We ran HSE06 + spin-orbit coupling on holes in Ba₅Hf₄S₁₃ in #139 and found that its thermopower S with 1e+18 carriers/cm³ at 900 K is 744 μV K⁻¹, its thermopower S with 1e+19 carriers/cm³ at 900 K is 553 μV K⁻¹, its thermopower S with 1e+20 carriers/cm³ at 900 K is 354 μV K⁻¹ and its thermopower S with 1e+21 carriers/cm³ at 900 K is 155 μV K⁻¹. We ran r2SCAN + spin-orbit coupling on n-type carriers in monoclinic strontium orthosilicate and found that its thermopower S with 1e+18 carriers/cm³ at 900 K is -533 μV K⁻¹, its thermopower S with 1e+19 carriers/cm³ at 900 K is -336 μV K⁻¹ and its thermopower S with 1e+20 carriers/cm³ at 900 K is -155 μV K⁻¹. We ran HSE06 + spin-orbit coupling on n-type carriers in double perovskite Ba₂YBiO₆ in #225 and found that its thermopower S with 1e+18 carriers/cm³ at 900 K is -661 μV K⁻¹, its thermopower S with 1e+19 carriers/cm³ at 900 K is -463 μV K⁻¹, its thermopower S with 1e+20 carriers/cm³ at 900 K is -269 μV K⁻¹ and its thermopower S with 1e+21 carriers/cm³ at 900 K is -103 μV K⁻¹. When holes in Ag₃VSe₃S in #160 is calculated with r2SCAN + spin-orbit coupling (remark: The undoped crystal's own electrons and holes change the coefficient by 10 μV/K or more up to 10¹⁸ per cm³ at 600 K and up to 10¹⁹ at 900 K, and the second set's often at heavier doping and lower temperature too. Those values hang on the gap, and on giving electrons and holes the same relaxation time. r2SCAN usually makes a gap too narrow. HSE06 gives these bands a gap of 1.53 eV), the thermopower S with 1e+18 carriers/cm³ at 900 K is 410 μV K⁻¹, the thermopower S with 1e+19 carriers/cm³ at 900 K is 447 μV K⁻¹, the thermopower S with 1e+20 carriers/cm³ at 900 K is 325 μV K⁻¹ and the thermopower S with 1e+21 carriers/cm³ at 900 K is 144 μV K⁻¹.